Within MACE-MPA-0 (machine-learned potential), the (100) surface of V4WRu (Cmmm) (10.5 Å film) is found to have a surface energy of 2.58 J/m². Within HSE06, V substituting for Ti in half-Heusler TiPtGe (F-43m) (1 in 8) is found to have a calculated gap between filled and empty levels of 0.557 eV, a net spin moment of the cell of 1 μB and a largest spin moment on one atom of 1.689 μB. A (11$\bar{2}$0) slab of Na$_2$Ta$_2$SeS$_3$ (P3m1, trigonal) (thickness t = 5.1 Å) was studied in PET-OMAD-S (machine-learned potential), where its surface energy equals 1.15 J/m². A (1 1 0) slab of SrAg$_2$Al$_2$ (P4/nmm, tetragonal) (thickness t = 6.6 Å) was studied in HSE06, where its work function equals 3.48 eV. Within PBEsol, neutral antisite Al on the Cd sublattice (AlCd) in Cd$_4$Al$_6$O$_{12}$Te (I$\bar{4}$3m, cubic) (46-atom supercell, elemental reference states) is found to have a formation energy of -1.24 eV. Within HSE06, a (1 1 0) slab of CdBiS$_2$Cl (C2/m, monoclinic) (thickness t = 11.3 Å) is found to have a surface energy of 0.25 J/m². Cd$_4$HgS$_3$Se$_2$ (Imm2, orthorhombic) was studied in PET-MAD-S 1.6 (machine-learned potential), where its bulk modulus equals 54 GPa. Within HSE06, a neutral La vacancy in LaPt3Al2 (Cmcm) (24-atom cell) is found to have a density of states within about 0.4 eV of the Fermi level of 0.314 states/eV per atom. Within SOGGA, substitutional P on the Te site (PTe) (site 2 of 7) in HfPd$_3$Te$_7$Se (P3m1, trigonal) (on 1 of 21 sublattice sites) (remark: doubtful: it includes the strain energy of another functional's geometry) is found to have a substitution energy of 0.67 eV. Within MACE-MPA-0 (machine-learned potential), Sc2TaCo3 (P4/mmm) is found to have an elastic constant C44 of 54.91 GPa, a Poisson's ratio (Hill average) of 0.300, a longitudinal speed of sound in a polycrystal of 5.096 km/s, a transverse speed of sound in a polycrystal of 2.723 km/s and an elastic Debye temperature of 367.4 K. Within mBEEF, the (100) surface of Cs2PbCl2At2 (I4/mmm) (14.1 Å film) is found to have a calculated smallest direct gap of 2.583 eV. Within r²SCAN, GeC (P3m1, trigonal) is found to have a lattice constant a of 3.228 Å and a lattice constant c of 13.22 Å. Substitutional Zr on the Y site (ZrY) (6-fold site) in MgY$_2$O$_4$ (Imma, orthorhombic) (on 1 of 8 sublattice sites) was studied in SOGGA11 (remark: doubtful), where its net spin moment of the cell equals 0.000 μB and its largest spin moment on one atom equals 0.000 μB. The neutral Fe vacancy (VFe) (site 2 of 2) in ZnFePO$_5$ (P$\bar{1}$, triclinic) (supercell size: 32 atoms) was studied in PBEsol, where its net spin moment of the cell equals 4 μB and its largest spin moment on one atom equals 2.947 μB. A (1 0 0) slab of CoNi$_2$Au$_3$Sn$_6$ (C2/m, monoclinic) (thickness t = 6.3 Å) was studied in HSE03, where its calculated band gap equals 0.00 eV. A (1 0 0) slab of Ba$_8$Au$_2$P (C2/m, monoclinic) (thickness t = 13.2 Å) was studied in HSE06, where its work function equals 2.42 eV. Within AM05, the (010) surface of Ti2ZnGe3 (Amm2) (7.3 Å film) (remark: doubtful: it includes the strain energy of another functional's geometry) is found to have a surface energy of 2.16 J/m². Within HSE06+D3, a sheet of ScClI$_2$ (C2/m, monoclinic) (layer count 1) is found to have an electron affinity of 3.62 eV. Neutral antisite As on the B sublattice (AsB) in Al$_2$BAs$_3$ (I$\bar{4}$m2, tetragonal) (30-atom supercell, elemental reference states) was studied in SevenNet-l3i5 (machine-learned potential), where its formation energy equals -0.46 eV. Within PBEsol+DMFT, CdCoC$_2$O$_6$ (R$\bar{3}$, rhombohedral) is found to have a largest lasting moment of a d shell in the paramagnet of 2.871 μB and a largest instantaneous moment of a d shell of 2.893 μB. ordered In$_{0.6}$Ga$_{0.4}$As (C2, monoclinic) was studied in r²SCAN, where its hole mass (harmonic mean over directions) equals 0.079 m_e. A (1 0 0) slab of Si$_3$Ge$_2$Sn (I$\bar{4}$m2, tetragonal) (H-passivated thin film, t = 8.0 Å) was studied in PBEsol, where its electron affinity equals 3.62 eV. Within HSE06, Ca$_2$RhIr$_3$Sn$_4$ (P$\bar{4}$m2, tetragonal) is found to have a density of states within about 0.4 eV of the Fermi level of 0.390 states/eV per atom. Within SevenNet-0 (machine-learned potential), Co$_2$CuAg$_3$Al$_4$ (Amm2, orthorhombic) is found to have a volume of 15.0 Å³ per atom. Substitutional P on the O site (PO) (site 7 of 7) in CsHS$_2$O$_7$ (P$\bar{1}$, triclinic) (on 1 of 28 sublattice sites) was studied in LDA, where its net spin moment of the cell equals 1 μB and its largest spin moment on one atom equals 0.895 μB. Within r²SCAN, a (1 1 0) slab of SrCaAuN (Cmcm, orthorhombic) (thickness t = 10.8 Å) is found to have a surface energy of 1.06 J/m². Within HSEsol, neutral antisite Au on the Sc sublattice (AuSc) in Sc$_2$AuAl$_3$ (R$\bar{3}$m, rhombohedral) (supercell size: 24 atoms) is found to have a density of states within about 0.4 eV of the Fermi level of 0.495 states/eV per atom. Within r2SCAN+rVV10, a neutral Ge vacancy in Ti4AlGeC2 (P-6m2) (32-atom cell) is found to have a density of states within about 0.4 eV of the Fermi level of 0.465 states/eV per atom. The (001) surface of Pd2Au5Ag2 (C2/m) (8.1 Å film) was studied in SCAN+rVV10 (remark: doubtful), where its density of states within about 0.2 eV of the Fermi level equals 0.258 states/eV per atom. The (010) surface of CoNiCu4 (Cm) (6.1 Å film) was studied in r²SCAN, where its surface energy equals 1.94 J/m². A (1 1 0) slab of La$_3$Ni$_4$Si$_2$ (C2/m, monoclinic) (thickness t = 14.9 Å) was studied in LDA (remark: doubtful: it includes the strain energy of another functional's geometry), where its surface energy equals 1.50 J/m². Zr$_{10}$Ga$_3$Bi$_3$ (P$\bar{6}$2m, hexagonal) was studied in r2SCAN+SOC, where its density of states within about 0.4 eV of the Fermi level equals 0.591 states/eV per atom.